monoclinic K3Nb2AsSe11 (space group Cc) was studied in BEEF-vdW, where its lattice parameter along the a axis equals 15.289 Å, its cell parameter along the b axis equals 13.440 Å, its unit cell dimension c equals 10.189 Å and its lattice angle β equals 99.74 deg.

potassium chloride was studied in PBEsol, where its ε∞ equals 2.38. Measurements on it find an electronic permittivity of 2.2 (sylvite, above 10^12 Hz).